We ran r²SCAN molecular dynamics on the recoil ejection of W from the surface of initially bare W(110), then modified (added H: 4.7 per nm²) (kick along the outward normal to the W atom, which has 10 W-W and 2 W-H bonds to the surface and lies 1.11 Å below the highest atom, 0.85 nm² cell at 0 K, one trajectory after a recoil of 11.54 eV) and found that its height of the W atom above its initial position at 16.19 fs is 0.55 angstrom, its height of the W atom above its initial position at 31.59 fs is 1.03 angstrom, its height of the W atom above its initial position at 49.19 fs is 1.53 angstrom, its height of the W atom above its initial position at 68.99 fs is 2.02 angstrom, its height of the W atom above its initial position at 93.19 fs is 2.52 angstrom and its height of the W atom above its initial position at 123.84 fs is 3.03 angstrom.